Calculated properties

scalar-relativistic CCSD(T) run on neutral Na atom interacting with a neutral Re atom in vacuum, CM-frame energies, classical scattering off the repulsive wall of the lowest electronic state found (remark: not checked against measurements; less sure, as one determinant describes the pair poorly) finished: momentum-transfer cross section (at 100 eV) = 3.63 Å², momentum-transfer cross section (at 300 eV) = 2.13 Å², momentum-transfer cross section (at 1000 eV) = 1.10 Å², momentum-transfer cross section (at 3000 eV) = 0.552 Å²
scalar-relativistic ωB97M-V run on neutral N atom interacting with a neutral K atom in vacuum, CM-frame energies, classical scattering off the repulsive wall of the lowest electronic state found (remark: not checked against measurements) finished: momentum-transfer cross section (at 100 eV) = 2.02 Å², momentum-transfer cross section (at 300 eV) = 1.18 Å², momentum-transfer cross section (at 1000 eV) = 0.499 Å², momentum-transfer cross section (at 3000 eV) = 0.196 Å²